Calculated properties

Task: estimate the DFT (LDA) result for MnIr<sub>3</sub>Al<sub>2</sub> [P-3m1, No. 164] (up-up-down-down spin configuration).
Answer: net magnetic moment 0.00 μB per atom

Task: estimate the DFT-HSE06 result for GdInSe<sub>2</sub> [R-3m, No. 166].
Answer: net magnetic moment 1.75 μB per atom

Q: What does DFT-PBEsol give for V<sub>2</sub>InO<sub>6</sub> [C2/m, No. 12] (+2.25% equibiaxial strain in (001))?
A: The net magnetic moment is 0.11 μB per atom.

Task: estimate the DFT-r2SCAN result for Ca<sub>2</sub>FePbO<sub>6</sub> [I4/m, No. 87] (remark: not the ground state).
Answer: net magnetic moment 0.39 μB per atom